[r²SCAN+rVV10] KBaCdPTe (space group Cmc21): volume = 33.9 Å³ per atom
[hybrid DFT (HSE06)] ordered Ba0.5Sr0.5AlGeN3 (space group Pmc2_1): volume = 13.4 Å³ per atom
[DFT (r2SCAN)] Ru7 Ta1 Ti6(11-20) slab (space group R-3): work function = 3.87 eV
[r²SCAN0] SrHfO3 (space group Pnma): formation energy = -3.69 eV per atom [measured: formation enthalpy -426.26 kcal/mol (298 K)]
[hybrid DFT (HSE06)] Ba1 Ca1 Cl2 H4 Sr1 (space group P4/nmm): computed band gap = 2.58 eV
[r²SCAN+U] Mg3RhW4O16 (space group P-1): density = 7.32 g/cm³, energy above competing phases = 36 meV/atom
[DFT (r2SCAN)] Be3 Fe2 Hf1 (space group P6/mmm): volume = 11.6 Å³ per atom
[r²SCAN+rVV10] Al1 Br3 Ca1 La2 (space group P4/mmm): net magnetic moment = 0.00 μB per atom
[DFT (r2SCAN)] Li9Zn7N8 (space group F-43m): density = 4.62 g/cm³, energy above competing phases = 20 meV/atom, cohesive energy = 3.00 eV/atom, states at Fermi level = 0.21 per eV per atom
[DFT (r2SCAN)] Be1 Ni3 Si2 (space group P2_12_12_1): computed band gap = 0.00 eV
[DFT (r2SCAN)] Ge3 Ni2 Zn1 (space group R-3m): density = 7.49 g/cm³, energy above competing phases = 26 meV/atom, cohesive energy = 3.90 eV/atom, states at Fermi level = 0.32 per eV per atom
[r²SCAN+rVV10] Be1 Li2 O4 Si1(110) slab (space group I-42m): ionization potential = 6.19 eV
[optB86b-vdW] Cs2 Li4 O3 (space group I4/mmm): formation energy = -1.67 eV per atom
[DFT (r2SCAN)] Al2 Cs1 N3 Sc8 Te2 (space group P4/mmm): formation energy = -1.35 eV per atom
[DFT (r2SCAN)] Ir3 Si4(310) slab (space group Pnma): work function = 4.82 eV
[DFT (r2SCAN)] TlBO2 (space group P41): net magnetic moment = 0.00 μB per atom
[DFT (r2SCAN)] Ge1 Na1 O5 Rb1 Ti1 (space group Cmme): shear modulus = 35 GPa, Young's modulus = 93 GPa
[DFT (r2SCAN)] Cu2 La2 O6 Sr1 (space group I4/mmm): volume = 13.3 Å³ per atom
[DFT (r2SCAN)] Co2 P2 Sc1 (space group I4/mmm): volume = 12.7 Å³ per atom
[DFT (r2SCAN)] Lu2 N3 Zr1 (space group P6_3/mmc): largest atomic moment = 0.22 μB, magnetisation = 0.00 T, size of the spin polarisation at Fermi level = 0.00 %, lead of parallel spins over the best other order = -4 meV per magnetic atom
[r²SCAN+rVV10] As1 Rb1 S6 (space group P2_1/m): elongation of the equilibrium shape = 1.11, flatness of the equilibrium shape = 1.37, share of the equilibrium shape on its main form of face = 29 %, mean surface energy of the equilibrium shape = 0.14 J/m², formation energy of a 5 nm particle = -0.325 eV per atom, sphericity of the equilibrium shape = 0.90
[r²SCAN+U+rVV10] MgTiMo(PO4)3 (space group R3c) (remark: the magnetic order is undecided): net magnetic moment = 0.17 μB per atom
[DFT (r2SCAN)] B2 Ga2 O7 Sr1(110) slab (space group Cmcm): ionization potential = 6.57 eV
[DFT (r2SCAN)] K8Pb8O11 (space group P2), no spin: volume = 22.3 Å³ per atom
[r²SCAN+rVV10] Cd4 Cl1 H1 O1 S3 (space group P2_1/m): volume = 21.4 Å³ per atom
[r²SCAN+rVV10] F32 Ge7 Hf3 Tc1 Ti1(010) slab (space group Cm) (remark: perhaps lowered by a distortion): surface energy = 0.42 J/m²
[DFT (r2SCAN)] Mn23B6 (space group Fm-3m): formation energy = -0.15 eV per atom
[DFT (r2SCAN)] Al1 Ga2 P3(11-20) slab (space group P3m1): ionization potential = 5.70 eV
[B3LYP] F1 Ir1 O15 Pt7 (space group Pm): volume = 11.2 Å³ per atom
[DFT (r2SCAN)] Fe3 Mn1 N4 (space group P4mm): formation energy = -0.07 eV per atom
[DFT (r2SCAN)] LiMnPd14S16 (space group Cm), (110) surface (remark: may be polar): surface energy = 0.87 J/m²
[DFT (r2SCAN)] Al1 Gd1 (space group Pbcm) (remark: the magnetic order is undecided): net magnetic moment = 3.83 μB per atom